Computed values

Calculations on the band of the Si-O stretch of OH bonded to Si (mixed with the bend of OH bonded to Si; motion of the slab's own bonds; 5 modes per cell) at the reacting site before the step Zn-O-H* + HfCl4 → Zn-O-HfCl3* + HCl (earlier: ZnMe2 binds at O-H and loses Me as CH4, then H2O replaces the grafted group's Me with OH, releasing CH4) on SiO<sub>2</sub>(101) (α-cristobalite, 4.9 single silanols/nm²) (1.6 nm² supercell) with r²SCAN+rVV10 (remark: not checked against measurements) yield an infrared intensity (per cell, field normal to the surface) of 390 km/mol.
With rev-vdW-DF2, we obtain for the band of the symmetric Hf-O stretch of OH bonded to two Hf (mixed with the bend of OH bonded to two Hf; Hf-O stretch of OH bonded to two Hf; 2 modes per cell) at the reacting site before the step O-H* + O-HfCl3* → (O)2HfCl2* + HCl (earlier: HfCl4 binds at O-H and loses Cl as HCl) on hydroxylated m-HfO<sub>2</sub>(-111) with 2.3 terminal and 2.3 bridging OH groups per nm² (1.3 nm² supercell) (remark: not checked against measurements; less sure, as it couples to atoms that were held) an infrared intensity (per cell, field normal to the surface) of 20 km/mol.